{"compound": "Sc₂RhGa₅", "space_group": "#139", "method": "DFT (r2SCAN)", "spectral extent of optical hyperbolicity [eV]": 0.00, "avg. Im ε_inter for λ from 800 to 2500 nm": 45}
{"compound": "YMg₄Pd", "space_group": "#51", "method": "DFT (r2SCAN)", "spectral extent of optical hyperbolicity [eV]": 0.00, "avg. Im ε_inter for λ from 800 to 2500 nm": 43}
{"compound": "Pd₄Pt₂B", "space_group": "#70", "method": "DFT (r2SCAN)", "spectral extent of optical hyperbolicity [eV]": 0.00, "avg. Im ε_inter for λ from 800 to 2500 nm": 43}
{"compound": "Sc₄RuRh₃", "space_group": "#47", "method": "DFT (r2SCAN)", "spectral extent of optical hyperbolicity [eV]": 0.00, "avg. Im ε_inter for λ from 800 to 2500 nm": 42}
{"compound": "InGaSn3", "space_group": "P21/m", "method": "DFT (r2SCAN)", "spectral extent of optical hyperbolicity [eV]": 0.00, "avg. Im ε_inter for λ from 800 to 2500 nm": 91}
{"compound": "La₅Ni₂Cu₅", "space_group": "#12", "method": "DFT (r2SCAN)", "spectral extent of optical hyperbolicity [eV]": 0.00, "avg. Im ε_inter for λ from 800 to 2500 nm": 46}
{"compound": "MgGa8Al2", "space_group": "P-1", "method": "DFT (r2SCAN)", "spectral extent of optical hyperbolicity [eV]": 0.00, "avg. Im ε_inter for λ from 800 to 2500 nm": 130}
{"compound": "Y₂PtAgGa₄", "space_group": "#38", "method": "DFT (r2SCAN)", "spectral extent of optical hyperbolicity [eV]": 0.00, "avg. Im ε_inter for λ from 800 to 2500 nm": 32}
{"compound": "NiRh₂Se₂", "space_group": "#72", "method": "DFT (r2SCAN)", "spectral extent of optical hyperbolicity [eV]": 0.00, "avg. Im ε_inter for λ from 800 to 2500 nm": 43}
{"compound": "Au₄InGaSn₂", "space_group": "#74", "method": "DFT (r2SCAN)", "spectral extent of optical hyperbolicity [eV]": 0.00, "avg. Im ε_inter for λ from 800 to 2500 nm": 30}
{"compound": "Sr2PdSn", "space_group": "Amm2", "method": "DFT (r2SCAN)", "spectral extent of optical hyperbolicity [eV]": 0.30, "avg. Im ε_inter for λ from 800 to 2500 nm": 12}
{"compound": "Ca₂Pt₄Si₃As", "space_group": "#115", "method": "DFT (r2SCAN)", "spectral extent of optical hyperbolicity [eV]": 0.00, "avg. Im ε_inter for λ from 800 to 2500 nm": 38}
{"compound": "Ca2Pd4AlSn3", "space_group": "P-4m2", "method": "DFT (r2SCAN)", "spectral extent of optical hyperbolicity [eV]": 0.00, "avg. Im ε_inter for λ from 800 to 2500 nm": 34}
{"compound": "Ta₆W₂Mo", "space_group": "#12", "method": "DFT (r2SCAN)", "spectral extent of optical hyperbolicity [eV]": 0.00, "avg. Im ε_inter for λ from 800 to 2500 nm": 32}
{"compound": "Sr3Ag9In2", "space_group": "Immm", "method": "DFT (r2SCAN)", "spectral extent of optical hyperbolicity [eV]": 0.00, "avg. Im ε_inter for λ from 800 to 2500 nm": 48}
{"compound": "Nb2As", "space_group": "Pnma", "method": "DFT (r2SCAN)", "spectral extent of optical hyperbolicity [eV]": 0.00, "avg. Im ε_inter for λ from 800 to 2500 nm": 52}